DFT results

BeSe(111) surface (F-43m), step-cut slab, t = 20.9 Å, 2D cell parameters 7.31 Å, 7.31 Å and 60°, on one side, Se at 0.11 Å inward of the atom nearest the vacuum; r2SCAN meta-GGA (remark: may depend on the slab's thickness); Bader partial charge Q_B (min. of 2 distinct values) -1.62 e; Bader atomic charge (maximum of 2 unique values) -1.61 e; minimum Se–Be separation (smallest of its 2 different values) 2.109 Å; minimum Se–Be separation (largest of its 2 different values) 2.239 Å
wurtzite GaN (P63mc), Si on Ga's site next to interstitial N, charge +1, Cs symmetry, local vibrational mode: the 5th highest of 11, mostly of atoms other than the defect's N and Si; r2SCAN meta-GGA (remark: may lie within the host's longitudinal optical band); fraction of the mode's kinetic energy on an N atom 1.78 Å from the defect's Si (larger fraction of 2 such atoms) 0.44; fractional contribution to the mode's kinetic energy from the smaller contributor of 2 nitrogen atoms 1.78 Å from the defect's silicon 0.23; fractional contribution to the kinetic energy of the mode from one nitrogen atom located 1.76 Å from the defect silicon 0.08; proportion of the vibrational mode's kinetic energy localised on the silicon of the defect 0.07; proportion of the vibrational mode's kinetic energy localised on the nitrogen of the defect 0.02
amorphous GeO2 network, reaction Ge-O + NH3 → Ge-NH2 + H-O of one molecule with one Ge-O bond, at a representative 1.76 Å bond whose attacked Ge binds O at 1.74, 1.75, 1.76 and 1.77 Å and whose leaving O binds 2 Ge at 126° to the bond; PBE0-D3(BJ) on r²SCAN+rVV10 geometries (remark: the same calculation in r2SCAN+rVV10 missed its lab check on reaction energies; a learned potential made the glass; other bonds change too; the attacked bond doesn't fully break); reaction energy relative to the gas-phase molecule and the pristine glass (negative = exothermic) 0.27 eV
RuH2(PF3)4* + H* → RuH(PF3)4* + H2* step on the (110) surface of RuAl with mixed Al/Ru termination; rev-vdW-DF2 (remark: this method puts whole depositions too far uphill; a pose with a barely broken bond is lower); reaction energy relative to isolated adsorbed species, without coadsorbate interactions -1.53 eV
clean (110) surface of InAs, reaction Ga (adatom) + In (top layer) → Ga (top layer) + In (adatom) (incorporation of an adatom), slab model with a 1.57 nm² lateral cell; RPBE//r²SCAN+rVV10 (remark: not checked against measurements); ΔE_inc (negative if favourable) -0.49 eV
O-deficient site (V_O) with added N close to the a-Al2O3/a-InGaZn4O7 interface, 0.2 Å deep in a-Al2O3, measured from interface 1; HSE06 hybrid DFT (remark: one site in one model; a nearby site is lower; a lower state of another sort isn't counted; a lower structure may be missing; the passivant doesn't stay bonded at the defect; includes a wider rearrangement of the stack; an unsure charge correction; not checked against measurements); E_b(N) at E_F = E_V of a-InGaZn4O7 (vs. free N atom, E_b > 0 means bound) 5.24 eV
reaction Ru(acac)2(CO)2* → Ru(CH3C(O)CHC(CH2)O)(acac)(CO)2* + H* on Ru(10-15) precovered with 1.2 acac per nm², 1.69 nm² cell, acac: acetylacetonate; RPBE//rev-vdW-DF2 (remark: any barrier to entering the layer is left out); E_TS − E(gas-phase reactant) 2.04 eV
monoclinic HfO2 (P2_1/c), pair made of a C atom occupying an O lattice site and an O vacancy defect (C_O–Vac_O), first O site 4-coordinate by Hf, mean 2.20 Å, second O site 3-coordinate by Hf, mean 2.08 Å, spin-only moments 1 μB (charge +3) and 0 μB (charge +2), charge +3 in a higher-lying local minimum; DD-r²SCAN (remark: it has rearranged away from the named sites; one charge is never the lowest (negative U); such values missed their lab check); vertical transition energy for radiative electron capture, initial charge state +3 3.00 eV; vertical absorption energy for exciting an electron from the defect at charge +2 to the conduction band 5.11 eV
α-Al2O3 (R-3c), Ca on Al's site next to interstitial H, charge +1, spin 1/2, about C1 symmetry, nucleus: H with 1 O at 0.99 Å and 1 Ca at 2.15 Å, part of the defect, 6.02 Å from the atom with the most spin; HSE06 hybrid DFT; ¹H Fermi contact coupling 0.07 MHz; ¹H dipolar hyperfine coupling T (A∥ = a_iso + 2T) 0.71 MHz; Voronoi spin population of the atom 0.000 electrons
gas-phase dissociative electron attachment e⁻ + NbF4(OtBu) → NbF3(OtBu)⁻ + F; PBE0-D3(BJ)//ωB97X-D3(BJ) (remark: not checked against measurements); thermochemical threshold at 0 K 4.33 eV
tetragonal rutile SnO2, pair made of a Sb atom occupying a Sn lattice site and a Zn atom occupying a Sn lattice site (Sb_Sn–Zn_Sn), most stable configuration of each charge state; DD-r²SCAN (remark: not checked against measurements); lowest diagonal component of the elastic dipole tensor in its principal axes, for charge state -1 and a Fermi level at the valence band edge (positive if it swells the crystal) -3.9 eV; middle eigenvalue of the elastic dipole tensor, charge state -1, E_F at the valence band maximum (positive for lattice expansion) -2.1 eV; largest eigenvalue of the defect force-dipole tensor at charge -1, with the Fermi level at the valence band edge (positive when the defect expands the lattice) -1.5 eV
AgInP2Se6 (monolayer, CuInP2S6-type), downward dipole, relaxed starting from a polar structure; r²SCAN+rVV10 (remark: this method missed its lab check; it has no polar well); mobile-cation height above the midplane -0.007 Å
Ge(100)-p(2×2) + 12.5 I/nm², adsorbed on the bare buckled-dimer surface, removal of one surface atom as GeI2(g), periodic surface cell, 1.28 nm² in area; RPBE//r²SCAN+rVV10 (remark: not checked against measurements; a lower structure may exist; a rebuilt layer, which a real surface needn't reach; an upper bound); energy required for removal at the least strongly held site found, any ligands being taken from the surface -0.20 eV
regular As-As bond with added N near the interface of Al2O3 on As-terminated In0.5Ga0.5As(001), depth 1.2 Å in the In0.5Ga0.5As, upper As-terminated (001) face against Al2O3, interface 1; r2SCAN meta-GGA (remark: one site in one model; one charge is only metastable; includes a wider rearrangement of the stack; the same calculation in HSE06 missed its lab check); thermodynamic charge transition level ε(0/-1) referenced to the In0.5Ga0.5As valence band maximum -0.02 eV
MgO, pair made of a B atom occupying a Mg lattice site and a B atom occupying a Mg lattice site (B_Mg–B_Mg), charge +1, spin 1/2, about C2 symmetry, nucleus: Mg with 6 O at 2.00 to 2.15 Å and 1 B at 2.43 Å, 2.43 Å from the atom with the most spin, mean of 2 alike; r²SCAN on HSE06 geometries (remark: this charge is never the stable one; the isotropic part lacks core polarization); ²⁵Mg Fermi contact term a_iso -1.08 MHz; anisotropic ²⁵Mg hyperfine coupling constant b (A∥ = a + 2b) -0.15 MHz
HfZrO4 (Pc), pair made of a La atom occupying a Hf lattice site and an Y atom occupying a Hf lattice site (La_Hf–Y_Hf), polar orthorhombic, layer-by-layer Hf/Zr ordering on (001), defect charge 0; r2SCAN meta-GGA (remark: such values missed their lab check); O 1s BE(defective) − BE(pristine), initial state only, single atom, higher-valued of 2 kinds of site at 2.9 Å from the defect centre -0.16 eV; initial-state O 1s core-level binding energy shift relative to the pristine crystal for an atom 3.0 Å from the defect center -0.28 eV; initial-state O 1s core-level binding energy shift relative to the pristine crystal for an atom 3.4 Å from the defect center 0.24 eV; initial-state O 1s core-level binding energy shift relative to the pristine crystal for an atom 3.5 Å from the defect center -0.17 eV; initial-state O 1s core-level binding energy shift relative to the pristine crystal for an atom 3.8 Å from the defect center -0.12 eV; initial-state O 1s core-level binding energy shift relative to the pristine crystal for an atom 3.9 Å from the defect center -0.09 eV